Simulation summary

We ran SCAN on LuRhAu2 in P4/mmm (lattice parameters set to ScRhAu2 values) and found that its density of states N(E) averaged over approximately EF ± 0.2 eV is 0.129 states/eV per atom.
We ran GGA-PBEsol on BaRh2Sn2 in I4/mmm and found that its density of states N(E) averaged over approximately EF ± 0.2 eV is 0.457 states/eV per atom, its Hill-averaged shear modulus GH is 36.02 GPa, its polycrystalline Young's modulus (Hill) is 92.74 GPa, its stiffness matrix element C11 is 122.2 GPa, its stiffness matrix element C12 is 62.44 GPa and its stiffness matrix element C13 is 54.26 GPa.